Computed values

Calculations on the recoil ejection of Mo from the surface of clean Mo(110) + 7.2 H/nm² (kick along the outward normal to the Mo atom, which has 10 Mo-Mo and 2 Mo-H bonds to the surface and lies 1.11 Å below the highest atom, 0.84 nm² cell at 0 K) with r²SCAN molecular dynamics (remark: not checked against measurements) yield an outward kinetic energy left to the Mo once it has escaped (estimated after a recoil of 8.211 eV) of 0.28 eV and an outward kinetic energy left to the Mo once it has escaped (estimated after a recoil of 10.94 eV) of 3.10 eV.